Calculated properties

r2SCAN+rVV10 run on (-201) surface of θ (C2/m) Al2O3, with water at a chemical potential of -1.0 eV from a free molecule's energy at 0 K, lowest termination found (remark: not checked against measurements) finished: surface energy = 1.63 J/m², water coverage = 0 H2O per nm²
scalar-relativistic r2SCAN run on single gas-phase pair of neutral C and P atoms, lowest electronic state found, positive if the P end is positive finished: dipole moment (0.3 Å apart) = -2.39 D, dipole moment (0.35 Å apart) = -2.31 D, dipole moment (0.4 Å apart) = -2.26 D, dipole moment (0.45 Å apart) = -2.17 D, dipole moment (0.5 Å apart) = -2.03 D, dipole moment (0.6 Å apart) = -1.71 D
ωB97M-V without VV10//ωB97X-D3(BJ) run on gaseous Y(NH2)2, name: diamidoyttrium (remark: not checked against measurements) finished: mean static electronic polarizability = 19.6 Å³
HSE06 on r2SCAN+rVV10 geometries run on Gd-substituted wurtzite AlN (25% cation-site substitution), stress-free, one quasi-random Al36Gd12N48 cell, uniform polarization reversal through the layered hexagonal structure (remark: 4f levels left out) finished: calculated band gap (at the transition state) = 2.39 eV
DFT-r2SCAN run on non-crystalline InGaZnO₄, In atom (bonded to 6 O; 3.71 Å from the defect) at an O vacancy holding one H (charge +1; as H on metal; the missing O was bonded to 3 In and 1 Ga; nearest metals Ga at 1.9 Å, In at 2.2 Å, In at 2.4 Å, In at 2.6 Å and Ga at 3.6 Å) (remark: not checked against measurements; a learned potential made the glass; without the cell's charged background, about 0.2 eV higher per unit of positive charge; with the core hole its sign may differ) finished: initial-state In 1s binding-energy shift (relative to its element's mean in the defect-free film) = -0.05 eV, initial-state In 1s binding-energy shift (relative to the same atom without the defect) = 0.03 eV
TASK run on Si dangling bond (backed by three C) with P in place of the Si near the interface of SiO2 on the polar faces of 4H-SiC (model 3), 0.7 Å into the 4H-SiC from interface 1, the Si face, (0001), of 4H-SiC against SiO2 (remark: one site in one model; the same calculation in HSE06 missed its lab check) finished: transition level above valence band of 4H-SiC (+1/0) = 0.36 eV
LAK on r2SCAN geometries run on non-crystalline In-Zn oxide of metal composition In:Zn = 1:1, H on metal at an O vacancy holding two H (charge +2) (remark: such values missed their lab check, which had only other elements; a learned potential made the glass; some sites aren't minima in HSE06) finished: size of the quadrupole coupling C_Q of ²H (mean over 4 sites) = 0.044 MHz, size of the quadrupole coupling C_Q of ²H (lowest of 4 sites) = 0.038 MHz, size of the quadrupole coupling C_Q of ²H (highest of 4 sites) = 0.051 MHz, scatter (1σ) of the size of the quadrupole coupling C_Q of ²H (over 4 sites) = 0.006 MHz
scalar-relativistic Hartree-Fock run on single gas-phase pair of neutral Nb and Bi atoms, lowest electronic state found, head-on collision, by centre-of-mass energy (remark: not checked against measurements) finished: distance of closest approach (at 1000 eV) = 0.749 Å, distance of closest approach (at 3000 eV) = 0.544 Å
HSE06 + one-dimensional multiphonon theory run on β-Si₃N₄, nearest-neighbor Hᵢ–B_Si pair, net spin 1 μB at charge -1 and 0 μB at charge -2, in a metastable form at charge -2 (remark: one charge is never the lowest (negative U); it has rearranged away from the named sites; the pair isn't bound at some charges; one vibration describes it poorly; from an extrapolated curve; other routes probably dominate; depends on where the coupling is taken; such values missed their lab check badly, and real capture can be far faster) finished: direct multiphonon capture cross-section at 300 K (hole capture at charge -2) = 1.9e-15 cm², direct multiphonon capture cross-section at 150 K (hole capture at charge -2) = 3.5e-15 cm², direct multiphonon capture cross-section at 450 K (hole capture at charge -2) = 1.6e-15 cm², direct multiphonon capture coefficient at 300 K (hole capture at charge -2) = 2.2e-08 cm³/s, activation energy of the capture cross-section near 300 K (hole capture at charge -2) = -0.02 eV
HSE06 on r2SCAN geometries run on non-crystalline Ga₂O₃, Ga atom (neighbours O at 1.86, 1.87, 1.95 and 2.17 Å; H at 1.57 Å; nearest metal Ga at 2.85 Å; 1.58 Å from the defect) at interstitial H (charge -1; as H on metal; nearest metals Ga at 1.6 Å, Ga at 2.8 Å, Ga at 2.9 Å, Ga at 3.0 Å and Ga at 3.2 Å) (remark: such values missed their lab check; a learned potential made the glass; usually not the lowest form at this charge) finished: quadrupole coupling C_Q of ⁷¹Ga = -21.2 MHz, field-gradient asymmetry η = 0.83
ωB97M-V//ωB97X-D3(BJ) run on gas-phase ion-pair formation e⁻ + Ni(CO)3(NCMe) → Ni(CO)3⁻ + MeCN⁺ + e⁻, NCMe: acetonitrile (remark: not checked against measurements; the double hybrid and the other functionals disagree) finished: thermochemical threshold energy at 0 K = 11.49 eV
HSE06 on r2SCAN+rVV10 geometries run on unsupported (110) nanosheet comprising 3 cationic layers of c-HfO₂ (Fm-3m), bare, held to its symmetry (remark: this method missed its lab check; keeps its phase only while its symmetry is held; the k-mesh can miss a band edge) finished: ionisation energy (from the bulk band edge, mean of both faces) = 6.23 eV
RPBE//rev-vdW-DF2 run on NH₃ adsorbate on the Al/Rh-terminated RhAl(110) facet (remark: the same calculation in rev-vdW-DF2 missed its lab check on binding energies) finished: harmonic free energy of adsorption at 10 Pa (200 °C) = 0.69 eV, harmonic free energy of adsorption at 10 Pa (300 °C) = 0.90 eV, harmonic free energy of adsorption at 10 Pa (400 °C) = 1.12 eV
scalar-relativistic r2SCAN run on an isolated pair of neutral S and Rh atoms, lowest electronic state found finished: highest occupied orbital energy (1.2 Å apart) = -5.03 eV, highest occupied orbital energy (1.3 Å apart) = -4.89 eV, highest occupied orbital energy (1.4 Å apart) = -4.86 eV, highest occupied orbital energy (1.5 Å apart) = -4.92 eV, highest occupied orbital energy (1.6 Å apart) = -5.03 eV, highest occupied orbital energy (1.8 Å apart) = -5.13 eV
PBE0-D3(BJ)/SMD//B3LYP-D4 run on aqueous cleavage of the Ge-O bond of GeH(GeH3)2-OH (a cluster model of germanium) by F⁻, 3 further explicit waters, etchant at 1 mol/L, associative path (remark: this method missed its lab check; in ωB97M-V/SMD it lies below a neighboring minimum, so is no barrier from that side) finished: Gibbs energy of the second transition state relative to the separated reactants (H transfer, 25 °C) = 71.5 kJ/mol
DFT-HSE06 run on wurtzite BeO (space group P6₃mc), nearest-neighbor Hᵢ–Hᵢ pair, in its lowest form at each charge (remark: the pair may not be bound; not checked against measurements) finished: lowest principal value of the elastic dipole (positive if it expands the crystal) (charge -2, Fermi level at the valence band top) = 13.6 eV, middle principal value of the elastic dipole (positive if it expands the crystal) (charge -2, Fermi level at the valence band top) = 22.3 eV, highest principal value of the elastic dipole (positive if it expands the crystal) (charge -2, Fermi level at the valence band top) = 22.3 eV